Calculated properties

[r2SCAN] As-doped InSb (F-43m, 4.5×10²⁰ cm⁻³, 3.12% of Sb sites substituted), periodic array of neutral dopants, at the undoped r2SCAN+rVV10 lattice, no spin-orbit coupling (remark: not checked against measurements): host-band free-carrier density normalised to the dopant density = 0.00
[DLPNO-CCSD(T)/CBS//B3LYP-D4 plus ωB97M-V/SMD solvation] aqueous-phase Si-H oxidation of SiF3-H by H2O2 with NH3, 3 further explicit waters, etchant at 1 mol/L, its parts already together, multistep oxidation (remark: this method missed its lab check): G_rel of the 1st intermediate (adduct, T = 25 °C, referenced to separated reactants) = -11.2 kJ mol⁻¹, Gibbs free energy change ΔG on going from the separated reactants to the second TS (Si–O bond formation) at 25 °C = 0.0 kJ mol⁻¹, Gibbs free energy change from the separated reactants to the second intermediate, an adduct, at 25 °C = 0.5 kJ mol⁻¹, Gibbs energy of the third transition state relative to the separated reactants (H-O forms, Si-H breaks, O-O breaks and H transfer, 25 °C) = 53.2 kJ/mol, Gibbs free energy of the product complex relative to the separated reactants at 25 °C = -490.4 kJ mol⁻¹
[PBEsol ΔSCF on r²SCAN geometries] 4H-SiC, Be_C defect, 4H polytype, charge +4, on the C site with 4 Si at 1.89 Å, atom: Be with 3 C at 1.83 Å and 6 Si at 2.31 to 2.39 Å, part of the defect (remark: such values missed their lab check, which had only other elements): Be 1s BE shift referenced to the beryllium-on-silicon defect with charge -2 = 4.75 eV
[rev-vdW-DF2 with HSE06 band edges] galena (PbS) in Fm-3m, #225, Cr_Pb defect, with the pure elements as reservoirs (remark: not checked against measurements): E_form (EF at midgap) = 0.64 eV, most stable charge state with the Fermi level at midgap = 1 e
[DD-RSH-CAM] cubic ordered In0.25Al0.75P in P-43m, #215, Ta_In defect, an ordered alloy: E_ZPL (hole capture, initial charge 0) = 1.30 eV, relaxation energy for hole capture in charge state 0 = 0.16 eV, mean phonon energy of the q → q + 1 hole-capture transition with q = 0 = 45 meV, S (Huang–Rhys, lower bound) for h⁺ capture at q = 0 = 3.5, classical hole capture barrier (q = 0) = 2.05 eV, photoluminescence peak energy for radiative recombination of a valence-band hole with the defect in charge state 0 = 1.14 eV
[r²SCAN+rVV10] polar orthorhombic (Pca21) Hf0.5Zr0.5O2, (101) film at -1% biaxial strain, one quasi-random Hf16Zr16O64 cell, uniform polarization reversal with oxygen crossing the cation planes, through Pbcm: mean distance moved by the anions relative to the cations = 0.675 Å, effective anion charge averaged over the switching path = -2.03 e
[r2SCAN] IrAl (CsCl prototype), Σ5 (310)[001] symmetric tilt GB, Mg on Ir site, substituting for Ir 2.1 Å from the boundary plane, one solute atom per 0.85 nm² (remark: not checked against measurements): E_seg relative to a substitutional site in bulk IrAl (negative if bound) = -0.46 eV
[PW6B95-D3(BJ)//ωB97X-D3(BJ)] product complex for the gas-phase ligand-exchange reaction HfF4 + SiH2I2 → HfF3I + SiH2FI, singlet (remark: not checked against measurements): H_rel (298 K, separated reactants as zero) = -51.8 kJ mol⁻¹
[DD-r²SCAN] cassiterite (SnO2), nearest-neighbor In_Sn–In_Sn pair, in its lowest form at each charge (remark: the pair may not be bound; not checked against measurements): lowest diagonal component of the elastic dipole tensor in its principal axes, for charge state -2 and a Fermi level at the valence band edge (positive if it swells the crystal) = 13.4 eV, second-largest principal value of the elastic dipole tensor Pij at q = -2 with the Fermi level at the valence band edge (positive sign for expansion) = 14.0 eV, elastic dipole tensor, max. principal value (q = -2, EF at VBM, > 0 for expansion) = 16.0 eV
[HSE06] magnesium oxide MgO, nearest-neighbor Sc_Mg–Ti_Mg pair, charge +1, spin 1, about C2v symmetry, nucleus: O with 4 Mg at 2.07 to 2.16 Å, 1 Sc at 2.11 Å and 1 Ti at 2.15 Å, 2.15 Å from the atom with the most spin, mean of 2 alike: isotropic hyperfine parameter a for ¹⁷O = 2.25 MHz, anisotropic part b of the ¹⁷O hyperfine interaction (A∥ = a_iso + 2b) = 1.71 MHz, electric quadrupole interaction constant eQV_zz/h of O-17 = 0.74 MHz, η_EFG = 0.29, Voronoi spin population of the atom = 0.053 electrons, s-orbital spin population in the atom's PAW sphere = -0.001 electrons
[r²SCAN with semicore states] In-Ga-Zn oxide (amorphous, 2:1:3 metal atomic ratio), O atom (bonded to 1 In and 3 Zn at 1.93 to 2.22 Å), defect-free, quenched sample 5 (remark: such values missed their lab check; a learned potential made the glass): ¹⁷O quadrupole coupling constant (C_Q) = -1.64 MHz
[ωB97X-D3(BJ)] gas-phase abstraction Cu(P(CH3)3)Cp + O → Cu(P(CH2)(CH3)2)Cp + OH: entropy change from separated reactants to the triplet-path TS at 298 K and 1 bar = -123.1 J/(mol K), zero-point vibrational energy (ZPVE) contribution to the enthalpy of activation from the isolated reactants on the triplet surface = -12.9 kJ mol⁻¹
[PBEsol ΔSCF on HSE06 geometries] all-amorphous Al2O3-on-InGaZnO4 stack, Al atom (bonded to 4 O at 1.75 to 1.82 Å; 1.3 Å from the defect's centre; 0.1 Å into the amorphous InGaZnO4 from the interface) at an O vacancy with added 2 Cl (charge 0; 0.9 Å into the amorphous InGaZnO4 from the interface) in a stack (remark: atoms' shifts narrowly missed their lab check; one small model of the interface; includes a wider rearrangement of the stack; the frozen core made Al's shifts 12% off in test molecules): XPS binding-energy shift of Al 2p from the same atom's defect-free value = 0.40 eV, initial-state term of ΔEB(Al 2p) relative to the same atom in the defect-free model = 0.41 eV, screening part of the defect-induced Al 2p core-level shift (same atom, with vs. without the defect) = -0.01 eV
[ωB97M-V/C-PCM//B3LYP-D4] oxidation of the Ge–Si bond in the SiGe cluster model Ge(SiH3)3-SiH3 by ClO⁻ in water, 3 further explicit waters, etchant at 1 mol/L, an alternative to the lowest path found, one-step oxidation (remark: this method missed its lab check; only the oxidant's O transfer was searched, and its Cl transfer may be much faster; ωB97M-V's barriers for Ge and SiGe are far above those from measured etch rates): Gibbs free energy barrier at 25 °C (largest rise from the reactants or any preceding minimum) = 53.4 kJ mol⁻¹
[r²SCAN+rVV10] β-Si3N4(0001) surface with 6.0 Si-H and 6.0 NH groups per nm², etch step (*N)2(*NH)SiH + HF(g) + HF(g) → (*N)2(*NH)SiF + HF(g) + H2(g) (HF replacing H, with a second HF as the proton's relay), 1.50 nm² cell: zero-point energy correction to the barrier relative to the adsorbed reactant = -0.08 eV, change in zero-point energy from the separated reactants to the transition state = 0.06 eV, ZPE contribution to E_coads of both molecules before reaction = 0.14 eV, ZPVE term in ΔEr (sep. reactants → sep. products) = -0.14 eV
[RPBE on r²SCAN geometries] Nb4N3 in I4/mmm, dissolved Ag, rich limits set by the pure elements or spontaneous vacancies, ignoring other compounds (remark: the same calculation in r2SCAN missed its lab check): activation energy for Nb-vacancy-mediated diffusion at equilibrium under Nb-rich conditions, referenced to the most stable site = 4.42 eV, equilibrium activation energy Q for diffusion via Nb vacancies in the N-rich limit, measured from its lowest-energy site = 3.04 eV
[PBE0-D3(BJ)/SMD//B3LYP-D4] the aqueous oxidation of the Ge-Ge bond of GeH2(OH)-GeH3 (a cluster model of germanium) by H2O2 with NH3, 3 further explicit waters, etchant at 1 mol/L, its parts already together, one-step oxidation (remark: this method missed its lab check): ΔG of the reactant complex vs. separated reactants (25 °C) = 16.5 kJ mol⁻¹, Gibbs energy of the transition state relative to the separated reactants (2 Ge-O bonds form, Ge-Ge breaks, O-O breaks and H transfer, 25 °C) = 99.5 kJ mol⁻¹, Gibbs free energy of the product complex relative to the separated reactants at 25 °C = -337.8 kJ mol⁻¹
[r2SCAN] hexagonal Ti in P6_3/mmc, #194, free-standing 0.7 nm thick (0001) film, 3 atomic layers, 300 K, current along [11-20] (remark: not checked against measurements; magnetic here, unlike the bulk, perhaps spuriously; functionals differ widely on its moments): ballistic conductance per width G/W at -0.2 eV relative to the Fermi level = 8.09 G₀/nm, ballistic conductance per width G/W at -0.1 eV relative to the Fermi level = 8.25 G₀/nm, ballistic conductance per width G/W at +0.1 eV relative to the Fermi level = 6.95 G₀/nm, ballistic conductance per width G/W at +0.2 eV relative to the Fermi level = 6.74 G₀/nm
[rev-vdW-DF2] CO2 adsorbed on O-precovered Rh(211) with 7.5 O atoms per nm², 1.07 nm² cell: Bader net charge Q_ads = -0.01 e, ΔΦ_ads = -0.05 eV, maximum harmonic vibrational wavenumber of the adsorbate = 2330 1/cm
[PBEsol] diffusion of the pair of substitutional Cl and a vacancy on Al sites along the coincidence interface of Al3Sc(111) with Si-terminated 3C-SiC(111), matched at 4:13 surface cells, rotated by 13.9°, SiC strained by 4.1% and 4.1% (remark: the same calculation in r2SCAN missed its lab check; an idealized interface; a lower path may exist): ΔEm ([10-1]) = 2.19 eV, ΔEm ([-12-1]) = 2.19 eV, excess migration barrier over bulk for the easiest direction = 0.68 eV, migration barrier in the easiest direction minus the bulk's, plus the segregation energy = -1.09 eV
[B3LYP-D4/C-PCM with no outer waters] [Fe(C3H4N2)2(H2O)4]²⁺ in aqueous solution, octahedral, quintet, ligand bound by 2 ring N, protonated at ring N ×2; ligand, in any protonation state: pyrazole: Fe–N(ring) distance = 2.124 Å, shortest Fe–O(aqua) bond length = 2.175 Å, longest Fe–O(aqua) distance = 2.236 Å
[r2SCAN] cubic strontium fluoride SrF2 in Fm-3m, #225, fluorite-type structure, in shear on (111) along [11-2], other stresses relaxed: change in volume when sheared to 1.4% strain = 0.0 %, change in volume when sheared to 3.5% strain = 0.0 %, change in volume when sheared to 7% strain = 0.0 %, change in volume when sheared to 10.5% strain = 0.1 %, change in volume when sheared to 14% strain = 0.2 %, change in volume when sheared to 17.5% strain = 0.5 %
[PBEsol on HSE06 geometries] monoclinic ZrO2, W_Zr defect, charge -1, spin 3/2, about C1 symmetry, nucleus: W with 6 O at 2.03 to 2.23 Å, part of the defect and with the most spin: Voronoi spin population of the atom = 1.987 electrons
[optB86b-vdW on r²SCAN geometries] cubic Au in Fm-3m, #225, dissolved Sb (remark: the same calculation in r2SCAN missed its lab check on differences between solutes): Q_vac (equilibrium, from the most stable site) = 1.06 eV